First-principles data

compound; symmetry; system; theory; remark; result
Zr3Fe2Cu; P4/mmm; -; SevenNet-l3i5 (machine-learned potential); -; "C44 23.13 GPa; Hill-averaged Poisson ratio 0.401; longitudinal sound speed in the polycrystalline material 4.766 km s⁻¹; transverse elastic wave velocity in the polycrystal 1.940 km s⁻¹; elastic-constant Debye temperature TD 255.5 K"
Li2WS4; I-42m; -; DFT (LDA); doubtful: it relaxed to a cell whose proportions differ from the given one's by over 8%; "C44 11.29 GPa; Hill-averaged Poisson ratio 0.299"
NbAg5Zn4 intermetallic; No. 123; -; PET-OMat-S (machine-learned potential); -; "C44 48.80 GPa; Hill-averaged Poisson ratio 0.383; longitudinal sound speed in the polycrystalline material 3.772 km s⁻¹; transverse elastic wave velocity in the polycrystal 1.642 km s⁻¹; elastic-constant Debye temperature TD 217.0 K"
Zn2PbSe4; I-42m; on the lattice of Zn2SnSe4; SevenNet-0 (machine-learned potential); -; "C44 10.63 GPa; Hill-averaged Poisson ratio 0.373; longitudinal sound speed in the polycrystalline material 2.808 km s⁻¹; transverse elastic wave velocity in the polycrystal 1.263 km s⁻¹; elastic-constant Debye temperature TD 141.9 K"
Zn2SeO; P-4m2; -; MACE-MPA-0 (machine-learned potential); -; "C44 34.93 GPa; Hill-averaged Poisson ratio 0.344; longitudinal sound speed in the polycrystalline material 4.635 km s⁻¹; transverse elastic wave velocity in the polycrystal 2.262 km s⁻¹; elastic-constant Debye temperature TD 293.6 K"
VTaMoMn intermetallic; No. 131; -; SevenNet-l3i5 (machine-learned potential); -; "C44 49.84 GPa; Hill-averaged Poisson ratio 0.402; longitudinal sound speed in the polycrystalline material 5.071 km s⁻¹; transverse elastic wave velocity in the polycrystal 2.056 km s⁻¹; elastic-constant Debye temperature TD 283.4 K"
TiVS2Se2; No. 164; -; DFT (LDA); doubtful; "C44 27.04 GPa; Hill-averaged Poisson ratio 0.197"
HfZr7C4As; No. 160; -; MACE-MPA-0 (machine-learned potential); -; "C44 41.39 GPa; Hill-averaged Poisson ratio 0.281; longitudinal sound speed in the polycrystalline material 5.228 km s⁻¹; transverse elastic wave velocity in the polycrystal 2.886 km s⁻¹; elastic-constant Debye temperature TD 365.8 K"
iron silicide Fe12Si5; No. 155; -; PET-OMat-S (machine-learned potential); -; "C44 48.31 GPa; Hill-averaged Poisson ratio 0.337; longitudinal sound speed in the polycrystalline material 5.860 km s⁻¹; transverse elastic wave velocity in the polycrystal 2.903 km s⁻¹; elastic-constant Debye temperature TD 430.5 K"
Co3CuAl2; P3m1; -; EAM (force field); doubtful: it relaxed to a cell whose proportions differ from the given one's by over 8%; "C44 29.59 GPa; Hill-averaged Poisson ratio 0.327; longitudinal sound speed in the polycrystalline material 4.642 km s⁻¹; transverse elastic wave velocity in the polycrystal 2.356 km s⁻¹; elastic-constant Debye temperature TD 335.1 K"
MoPd7 intermetallic; No. 139; -; PET-MAD-S 1.6 (machine-learned potential); -; "C44 88.35 GPa; Hill-averaged Poisson ratio 0.340; longitudinal sound speed in the polycrystalline material 4.786 km s⁻¹; transverse elastic wave velocity in the polycrystal 2.358 km s⁻¹; elastic-constant Debye temperature TD 320.2 K"
magnesium scandium nitride Mg2ScN; No. 166; lattice fixed to that of Mg2InN; DFT-HSE06; -; "C44 24.05 GPa; Hill-averaged Poisson ratio 0.299; longitudinal sound speed in the polycrystalline material 6.747 km s⁻¹; transverse elastic wave velocity in the polycrystal 3.615 km s⁻¹; elastic-constant Debye temperature TD 466.5 K"